Calculated properties

gas-phase ion-pair formation e⁻ + Mo(cod)(CO)4 → Mo(cod)(CO)3⁻ + CO⁺ + e⁻, cod: 1,5-cyclooctadiene by ωB97M-V//ωB97X-D3(BJ) (remark: not checked against measurements) -> thermochemical threshold energy at 0 K 14.40 eV
an interstitial O2 molecule in amorphous In-Ga-Zn oxide (In:Ga:Zn = 1:1:4), mean over sites beside voids by DFT-HSE06 (remark: a learned potential made the glass; not checked against measurements, and a related check on crystals missed) -> effective correlation energy U 0.50 eV
Si4O5N2 on Si(001), Si atom (bonded to 4 Si at 2.35 to 2.37 Å; 8.9 Å into the Si from the interface) in a stack by DFT-HSE06 (remark: one small model of the interface) -> intrinsic-atomic-orbital (IAO) charge of Si (ground state) 0.00 e
free pair of neutral hydrogen and tantalum atoms, classical trajectories on the repulsive branch of the lowest potential curve found, at the stated c.m. energy by scalar-relativistic CCSD(T) (remark: not checked against measurements) -> momentum-transfer cross section (at 100 eV) 1.17 Å², momentum-transfer cross section (at 300 eV) 0.573 Å², momentum-transfer cross section (at 1000 eV) 0.223 Å², momentum-transfer cross section (at 3000 eV) 0.0826 Å²
an isolated pair of neutral B and Cs atoms, lowest electronic state found, classical scattering by the repulsive part of the potential, by centre-of-mass energy by scalar-relativistic LDA (remark: not checked against measurements) -> momentum-transfer cross section (at 100 eV) 3.05 Å², momentum-transfer cross section (at 300 eV) 1.63 Å²
formation of SiI2* and Me-amd* from SiI2N(C(CH3)(NCH3))(CH3)* on the Si-terminated (011) facet of IrSi (indexed with b < a < c), Me-amd: N,N'-dimethylacetamidinate by optB88-vdW//rev-vdW-DF2 (remark: the same calculation in rev-vdW-DF2 missed its lab check) -> activation barrier from the adsorbed reactant 0.60 eV
Ni_2 cluster on a 1T-HfS2 monolayer, lowest-energy 3D or upright configuration by r2SCAN+rVV10 -> shortest Ni-Ni distance within the cluster 2.20 Å, shortest distance to a surface S atom 2.23 Å, net Bader charge on the cluster 0.28 e, net Hirshfeld spin moment on the cluster 2.1 μB, adhesion energy against the free cluster frozen in this shape (positive if bound) 2.88 eV
hydroxylated α-Al2O3(0001), with 15.3 bridging OH per nm², band of the O-H stretch of OH bonded to two Al and Hf (one mode per cell) at the reacting site after the step O-H* + Hf(OMe)4 → O-Hf(OMe)3* + MeOH, 1.4 nm² cell by r2SCAN+rVV10 (remark: such values missed their lab check in r2SCAN+rVV10; the product may have lower forms) -> harmonic wavenumber 3710 cm-1, anharmonic wavenumber (Morse estimate) 3523 cm-1, harmonic wavenumber with D in place of H 2697 cm-1
second transition state in the aqueous cleavage of the Si-Si bond of Si(OH)2-Si on an edge of a ten-atom cage cut from silicon and capped with H, as on a (100) face (a cluster model of silicon) by F⁻, 3 further explicit waters, etchant at 1 mol/L, associative path; at this point: Si-Si breaks by B3LYP-D4/C-PCM -> Si-Si distance (bond to the leaving group) 3.018 Å, magnitude of the imaginary frequency 65 cm-1
amorphous Si3N4 with 4.3 NH2 and 4.3 NH per nm², etch step (*N)2SiF2 + HF(g) → (*N)SiF3 + *NH (HF breaking the Si-N back bond; once the site has reacted with 1 HF), at the Si that starts bonded to F at 1.59, F at 1.61, N at 1.73 and N at 1.75 Å, whose 1.73 Å bond breaks, 1.16 nm² cell by RPBE//r2SCAN+rVV10 (remark: r2SCAN+rVV10 missed its lab check on barriers; its edge-sharing tetrahedra may be unusually reactive; one patch of a glass that a learned potential made; one site of one small amorphous model; the surface is metastable, as it has a lower form) -> activation barrier (from the adsorbed state) 1.23 eV, transition-state energy (relative to the separated reactants) 1.16 eV, reverse barrier 0.71 eV
CH2CN adsorbed on Ni/Si-terminated NiSi(111) by optB88-vdW//rev-vdW-DF2 (remark: the same calculation in rev-vdW-DF2 missed its lab check) -> formation energy (against CH4(g), NH3(g) and H2(g)) 1.97 eV
Si(100)-(2×1):Br with one Br per dimer atom, etch step (*Si)2(*SiBr)SiBr + HF(g) → (*Si)2(*SiBr)SiF + HBr(g) (HF replacing Br), 1.18 nm² slab model by transition-state theory on HSE06-D3(BJ)//r2SCAN+rVV10 with a ωB97M-V cluster correction (remark: r2SCAN+rVV10 missed its lab check on barriers) -> log10 of the rate of crossing the barrier in s⁻¹ (from the gas at 1 Torr, per free site, 25 °C) -15.1, log10 of the rate of crossing the barrier in s⁻¹ (from the gas at 1 Torr, per free site, 250 °C) -7.4, log10 of the rate of crossing the barrier in s⁻¹ (from the gas at 1 Torr, per free site, 600 °C) -3.2, log10 of the rate constant of crossing the barrier in s⁻¹ (from the adsorbed state, 25 °C) -7.2